Simulation summary

With r2SCAN, we obtain for rhombohedral YMo3WCu3O12 in R-3 a ρ of 7.284 g/cm^3, an average distance from each atom to its closest neighbor of 2.016 Å, a lattice constant a of 10.69 Å, a c-axis length of 6.514 Å, a mean interatomic distance between tungsten and its 6 nearest neighbouring atoms of 1.953 Å and a mean interatomic distance between molybdenum and its 6 nearest neighbouring atoms of 1.997 Å. Calculations on monoclinic Hf3WPd4Si4 in Pm with PBEsol yield a ρ of 11.38 g/cm^3, an average distance from each atom to its closest neighbor of 2.506 Å, a lattice constant a of 6.444 Å, a cell parameter along the b axis of 3.816 Å, a c-axis length of 7.462 Å and a lattice angle β of the conventional cell of 90.62 deg. With PBEsol, we obtain for Eu2CoRu3Si4 in C222 a ρ of 7.897 g/cm^3, an average distance from each atom to its closest neighbor of 2.487 Å, a lattice constant a of 5.778 Å, a cell parameter along the b axis of 9.802 Å, a c-axis length of 5.780 Å and a mean interatomic distance between ruthenium and its 4 nearest neighbouring atoms of 2.351 Å. Calculations on orthorhombic HfSnS4 in Imma with r2SCAN yield a ρ of 5.019 g/cm^3, an average distance from each atom to its closest neighbor of 2.550 Å, a lattice constant a of 7.295 Å, a cell parameter along the b axis of 7.346 Å, a c-axis length of 10.51 Å and a mean interatomic distance between hafnium and its 6 nearest neighbouring atoms of 2.556 Å. With HSE06, we obtain for SrYAuSe2S in Pm a ρ of 6.141 g/cm^3, an average distance from each atom to its closest neighbor of 2.741 Å, a lattice constant a of 8.384 Å, a cell parameter along the b axis of 4.094 Å, a c-axis length of 9.157 Å and a lattice angle β of the conventional cell of 104.2 deg. Calculations on triclinic K2Mg2CuAgSe4 in P-1 with PBEsol yield a ρ of 3.929 g/cm^3, an average distance from each atom to its closest neighbor of 2.607 Å, a lattice constant a of 5.795 Å, a cell parameter along the b axis of 6.360 Å, a c-axis length of 7.506 Å and a mean interatomic distance between copper and its 2 nearest neighbouring atoms of 2.244 Å. Calculations on cubic LaCrCl6 in Fm-3m with HSE06 yield a ρ of 2.504 g/cm^3, an average distance from each atom to its closest neighbor of 2.400 Å, a lattice constant a of 10.23 Å and a mean nearest-neighbour distance of Cl of 2.348 Å. With PBEsol, we obtain for tetragonal Ir2PtAl2Co in I4/mmm a ρ of 14.33 g/cm^3, an average distance from each atom to its closest neighbor of 2.590 Å, a lattice constant a of 4.025 Å, a c-axis length of 19.81 Å, a mean interatomic distance between aluminum and its 12 nearest neighbouring atoms of 2.680 Å and a mean interatomic distance between cobalt and its 12 nearest neighbouring atoms of 2.694 Å. Calculations on orthorhombic Mg3PdAl in Pmmn with r2SCAN yield a ρ of 3.559 g/cm^3, an average distance from each atom to its closest neighbor of 2.595 Å, a lattice constant a of 4.556 Å, a cell parameter along the b axis of 7.934 Å, a c-axis length of 5.325 Å and a mean interatomic distance between aluminum and its 10 nearest neighbouring atoms of 2.882 Å. Calculations on Mg2Ga2AlVS6Se2 in Cm with r2SCAN yield a ρ of 3.162 g/cm^3, an average distance from each atom to its closest neighbor of 2.306 Å, a lattice constant a of 10.67 Å, a cell parameter along the b axis of 7.772 Å, a c-axis length of 7.805 Å and a lattice angle β of the conventional cell of 90.40 deg. Calculations on tetragonal Ni3PtSi4Ge4 in I4/mmm with r2SCAN yield a ρ of 7.178 g/cm^3, an average distance from each atom to its closest neighbor of 2.388 Å, a lattice constant a of 5.619 Å, a c-axis length of 22.69 Å, a mean interatomic distance between nickel and its 8 nearest neighbouring atoms of 2.415 Å and a mean interatomic distance between platinum and its 8 nearest neighbouring atoms of 2.533 Å. Calculations on orthorhombic HfZrNi2GaSb in Fdd2 with HSE06 yield a ρ of 9.065 g/cm^3, an average distance from each atom to its closest neighbor of 2.546 Å, a lattice constant a of 8.433 Å, a cell parameter along the b axis of 8.438 Å, a c-axis length of 11.91 Å and a mean interatomic distance between zirconium and its 10 nearest neighbouring atoms of 2.826 Å. With r2SCAN, we obtain for Cd4Pt4Si3Ge in Pm a ρ of 11.17 g/cm^3, an average distance from each atom to its closest neighbor of 2.590 Å, a lattice constant a of 6.713 Å, a cell parameter along the b axis of 3.859 Å, a c-axis length of 7.960 Å and a lattice angle β of the conventional cell of 90.51 deg. In experiments on YAlO3 (perovskite, Pnma), the density is 5.37 g/cm³ (single crystal). With r2SCAN, we obtain for YAlO3 in Imma a ρ of 5.385 g/cm^3, an average distance from each atom to its closest neighbor of 1.956 Å, a lattice constant a of 5.202 Å, a cell parameter along the b axis of 7.412 Å, a c-axis length of 5.243 Å and a mean interatomic distance between yttrium and its 12 nearest neighbouring atoms of 2.629 Å. With r2SCAN, we obtain for orthorhombic ZrNbFe2AsP in Pmn21 a ρ of 8.059 g/cm^3, an average distance from each atom to its closest neighbor of 2.401 Å, a lattice constant a of 3.729 Å, a cell parameter along the b axis of 6.313 Å, a c-axis length of 7.032 Å and a mean interatomic distance between phosphorus and its 9 nearest neighbouring atoms of 2.497 Å. With r2SCAN, we obtain for monoclinic Sc6Zn6Sn2Si in C2/m a ρ of 5.553 g/cm^3, an average distance from each atom to its closest neighbor of 2.656 Å, a lattice constant a of 7.789 Å, a cell parameter along the b axis of 13.33 Å, a c-axis length of 5.359 Å and a lattice angle β of the conventional cell of 94.32 deg.